DFT results

YPdZn (space group Pnma), geometry optimized at the r²SCAN level, axis convention b < a < c
functional: HSE06
areal ballistic conductance for transport normal to the (001) plane: 0.279 ×10¹⁵ S/m²
areal ballistic conductance for transport normal to the (100) plane: 0.436 ×10¹⁵ S/m²
areal ballistic conductance for transport normal to the (010) plane: 0.592 ×10¹⁵ S/m²
areal ballistic conductance for transport normal to the (110) plane: 0.600 ×10¹⁵ S/m²
areal ballistic conductance for transport normal to the (101) plane: 0.379 ×10¹⁵ S/m²
areal ballistic conductance for transport normal to the (011) plane: 0.541 ×10¹⁵ S/m²

amorphous In2O3, In atom (bonded to 7 O; 3.68 Å from the defect) at an O vacancy (charge +2; the missing O was bonded to 3 In; nearest metals In at 2.2 Å, In at 2.6 Å, In at 2.7 Å, In at 3.4 Å and In at 3.7 Å)
functional: r2SCAN
remark: not checked against measurements; a learned potential made the glass; includes a lasting rearrangement of the glass; without the cell's charged background, about 0.2 eV higher per unit of positive charge; with the core hole its sign may differ
initial-state In 1s core-level shift (CLS) from the mean In binding energy in the defect-free film: 0.33 eV
initial-state In 1s core-level shift (CLS) from the same atom's binding energy in the pristine structure: 0.14 eV

CNH(ads) → CN(ads) + H(ads) on Al-terminated RuAl(100)
functional: rev-vdW-DF2
remark: this method missed its lab check; a much lower path may exist
Ea from the adsorbed reactant: 1.39 eV

Ni₂In₃ (space group P-3m1)
functional: PBEsol + Boltzmann transport
remark: the same calculation in r2SCAN missed its lab check
ρph along the a axis at 295 K: 6.39 μΩ cm
electrical resistivity due to phonon scattering at 295 K, current along c: 9.33 μΩ cm
phonon-limited electrical resistivity at 295 K, averaged over directions: 7.14 μΩ cm

amorphous HfO2 on amorphous In3GaZn2O8, Zn atom (bonded to 4 O at 1.96 to 2.00 Å and 1 Ag at 2.59 Å; bonded to the added Ag; 2.7 Å into the amorphous In3GaZn2O8 from the interface) at interstitial Ag (charge +1; 0.5 Å into the amorphous In3GaZn2O8 from the interface) in a stack
functional: r²SCAN ΔSCF on HSE06 geometries
remark: atoms' shifts narrowly missed their lab check; one small model of the interface; includes a wider rearrangement of the stack; atoms move off their sites
Zn 2p chemical shift from the average binding energy in the bulk-like region of the amorphous In₃GaZn₂O₈ in the absence of the defect: 0.40 eV

aminated m-HfO₂(001) with 3.8 bridging NH₂/nm² and 3.8 bridging OH/nm², O atom (in C2H3O2; bonded to C; accepting an H bond from N) of reacted acetic acid (split into C2H3O2 (on Hf) and H (on N)), 0.95 nm⁻² coverage
functional: HSE06 ΔSCF on r²SCAN+rVV10 geometries
remark: its lab check passed, but had no case like this; the surface is metastable, as it has a lower form; other products may be lower
O 1s XPS binding energy referred to the vacuum level of the surface before adsorption and calibrated to a single measured peak: 536.19 eV
O 1s chemical shift referenced to the substrate's own O 1s line: 1.49 eV

amorphous oxide with a metal composition of In:Ga:Zn = 4:2:3, O atom (bonded to 2 In and 2 Zn; 2.53 Å from the defect) at an O vacancy holding one H (charge -1; as H on metal; the missing O was bonded to 3 In; nearest metals In at 1.4 Å, In at 2.1 Å, In at 2.3 Å, Zn at 2.9 Å and Zn at 3.3 Å)
functional: r2SCAN
remark: such values missed their lab check; a learned potential made the glass; it may ionize in a larger cell; metals trap two of the electrons, and in HSE06 such forms are almost never as stable as charge +1
C_Q(¹⁷O): 2.51 MHz
asymmetry ηQ of the quadrupole coupling tensor: 0.32

ZnO(10-10) (wurtzite, hydroxylated, terminal OH 3.0/nm², bridging OH 3.0/nm², H₂O 3.0/nm²), band of the O-H stretch of OH bonded to Zn (4 modes per cell), 1.3 nm² surface cell
functional: PBEsol
remark: not checked against measurements
absolute IR intensity A per cell (E-field perpendicular to the surface): 53 km/mol

Ru(0001) with 1 ML of H in fcc sites, C atom (in C8H25N4Ti, which has no bond to the surface; bonded to 3 H and N; one of 8 alike) of reacted Ti(NMe2)4 (turned into C8H25N4Ti (with H from the slab, with no bond to the surface)), 0.99 nm⁻² coverage
functional: RPBE ΔSCF on r²SCAN+rVV10 geometries
remark: not checked against measurements; other products may be lower; the hole is probably overscreened in this small cell; a charge-transfer final state, so the main line may lie higher
C 1s core-electron binding energy shift (ΔCEBE) referenced to C attached to 3 H and one N in gaseous Ti(N(CH3)2)4 after addition of the work function of the surface without adsorbates: 0.92 eV

Si (Fd-3m) with Al on 0.781% of the Si sites (3.9×10²⁰ cm⁻³), periodic array of neutral dopants, at the undoped r2SCAN lattice, no spin-orbit coupling
functional: r2SCAN
remark: not checked against measurements
Fermi level position below the valence band maximum of the undoped host at the same hole concentration with a jellium background: 0.164 eV

atomic H adsorbed on amorphous SiO2 with 4.1 Si-CH3 per nm², coverage 0.69 per nm², reacted: CH4 (with CH3 from the surface, unbound)
functional: RPBE-D3//r²SCAN+rVV10
remark: not checked against measurements; one small patch, and a learned potential made the glass; other products may be lower
reactive adsorption energy E_ads vs. gas-phase adsorbate (more negative = stronger binding): -0.89 eV

the gas-phase reaction ZrCl4 + H2S → ZrCl3(SH) + HCl
functional: transition-state theory on ωB97M-V//PBE0-D3(BJ)
remark: not checked against measurements; the saddle lies below the separated products; the barrier from the reactants' complex may be much higher
log10 of the pseudo-first-order rate constant in s⁻¹ at 100 Pa of co-reactant and 200 °C: -4.2
log10 of the pseudo-first-order rate constant in s⁻¹ at 100 Pa of co-reactant and 300 °C: -2.9
log10 of the pseudo-first-order rate constant in s⁻¹ at 100 Pa of co-reactant and 400 °C: -1.9

amorphous Ga-Zn oxide (Ga:Zn = 1:5), Zn atom (neighbours O at 1.94, 2.10 and 2.13 Å; H at 1.68 Å; nearest metal Zn at 2.71 Å; 1.68 Å from the defect) at interstitial H (charge -1; as H on metal; nearest metals Zn at 1.7 Å, Zn at 2.0 Å, Zn at 2.2 Å, Zn at 3.0 Å and Ga at 3.2 Å)
functional: LAK on r²SCAN geometries
remark: such values missed their lab check; a learned potential made the glass; usually not the lowest form at this charge
⁶⁷Zn NQCC (C_Q): 25.0 MHz
asymmetry ηQ of the quadrupole coupling tensor: 0.43

hexafluoroacetylacetone (enol) adsorbed on bare Ir(111), coverage 0.98 × 10¹⁴ cm⁻², molecular state
functional: r²SCAN+rVV10
remark: this method missed its lab check
ΔE_ads (negative means binding): -2.06 eV

MgAl2O4 spinel (space group Fd-3m), In on Mg's site
functional: DD-RSH-CAM
remark: the host's gap may be too wide; this method missed its lab check
trap level Et − Ev (+1/0): 7.37 eV
trap depth Ec − Et (+1/0): 1.86 eV
trap level Et − Ev (0/−1): 7.92 eV
trap depth Ec − Et (0/−1): 1.31 eV

calcium- and titanium-codoped wurtzite GaN, with 8.33% and 8.33% of cation sites occupied, respectively, unstressed, disorder represented by a single Ga₄₀Ca₄Ti₄N₄₈ quasirandom cell
functional: r²SCAN+rVV10
mass per unit volume: 5.581 g/cm^3
effective IR-active phonon frequency for E ⊥ c: 529 cm-1
effective polar phonon frequency along the c axis: 470 cm-1

vacancy-compensated Fe-doped ZrO₂ (monoclinic, P21/c) with 6.25% Fe on cation sites and 1.56% vacancies on O sites, unstressed, disorder represented by a single Zr₃₀Fe₂O₆₃ quasirandom cell
functional: LDA
remark: not checked against measurements
energy difference from the polar Pca2_1 phase, E − E(Pca2_1): -40.4 meV per formula unit

zinc-blende carborundum, Cu atom occupying a C lattice site
functional: HSE06
closest copper–silicon distance, charge state 0: 2.13 Å
off-center displacement of Cu (charge state 0): 0.01 Å

the aqueous cleavage of the Si-Si bond of SiH2(OH)-SiH2BH3⁻ (a cluster model of boron-doped silicon) by OH⁻, 3 further explicit waters, etchant at 1 mol/L, associative path
functional: ωB97M-V/SMD//B3LYP-D4
remark: this method missed its lab check; continuum solvation is poor at so high a charge
ΔE_elec of the reactant complex vs. separated reactants: -59.5 kJ mol⁻¹
E_elec rel. to isolated reactants (TS1, Si-O formation/H transfer): -4.6 kJ mol⁻¹
electronic energy of the first intermediate (adduct) relative to the separated reactants: -34.7 kJ mol⁻¹
E_elec of the Si–Si cleavage transition state TS2 relative to the sum of the isolated reactant energies: 20.1 kJ mol⁻¹
E_elec rel. to isolated reactants (2nd intermediate, bond broken, new group on centre): -2.0 kJ mol⁻¹
electronic energy change from the separated reactants to transition state 3 (hydrogen transfer): 8.4 kJ mol⁻¹

β-gallium sesquioxide (space group C2/m), C atom occupying an O lattice site, threefold-coordinated O site with two tetrahedral Ga neighbors, neutral charge state, C relaxed off-center, defect concentration 1×10²⁰ cm⁻³, directionally averaged
functional: PBEsol (partly with r²SCAN force constants) + T-matrix and Boltzmann transport
remark: the same calculation in r2SCAN missed its lab check
LTC at room temperature with a 20 nm boundary MFP: 5.14 W/m-K
LTC at room temperature with a 100 nm boundary MFP: 8.21 W/m-K
LTC at room temperature with a 1000 nm boundary MFP: 12.4 W/m-K

amorphous In-Ga-Zn oxide (In:Ga:Zn = 5:1:3), O atom (neighbours Ga at 1.83 Å (which has 4 O), Zn at 1.95 Å (4 O), Zn at 2.03 Å (5 O), In at 2.19 Å (5 O); 3.55 Å from the defect) at interstitial H (charge -1; as H on metal; nearest metals Zn at 1.7 Å, In at 1.9 Å, In at 2.9 Å, Zn at 3.1 Å and In at 3.5 Å)
functional: r2SCAN
remark: not checked against measurements; a learned potential made the glass; usually not the lowest form at this charge; includes a lasting rearrangement of the glass; without the cell's charged background, about 0.2 eV higher per unit of positive charge; with the core hole its sign may differ
initial-state O 1s core-level shift (CLS) from the mean O binding energy in the defect-free film: 0.17 eV
initial-state O 1s core-level shift (CLS) from the same atom's binding energy in the pristine structure: 0.39 eV

CoSi₂(111) surface reaction SiI₃N(C(CH₃)(NCH(CH₃)₂))(CH(CH₃)₂) → iPr-amd + SiI₃ (Si termination, all species adsorbed), iPr-amd: N,N'-diisopropylacetamidinate
functional: rev-vdW-DF2
N-Si bond length in the transition state (breaking bond): 2.97 Å
ν_imag of the transition state (magnitude, slab frozen): 83 cm-1
net QTAIM charge on the adsorbate in the transition state: -0.69 e
ZPE correction to the forward barrier: -0.06 eV

h-BN-like AlN with 33.3% In substitution on the cation sublattice, layers constrained to be planar, +1% biaxial strain relative to the wurtzite phase's (0001) plane, one Al₃₂In₁₆N₄₈ SQS cell
functional: PBEsol
remark: the same calculation in HSE06 missed its lab check
computed E_gap (counting any defect levels): 1.67 eV

H₂S + holey h-BN system (one molecule on a free-standing single layer, six atoms of one ring removed, 6 rim atoms bearing one H apiece), physisorbed configuration
functional: r²SCAN+rVV10
closest H(molecule)···B(sheet) contact: 3.13 Å
closest S(molecule)···H(sheet) contact: 3.34 Å
longest S-H bond length in the molecule: 1.343 Å
maximum atomic displacement Δr_max within the membrane: 0.36 Å
magnetic moment from the integrated net spin density: 0.00 μ_B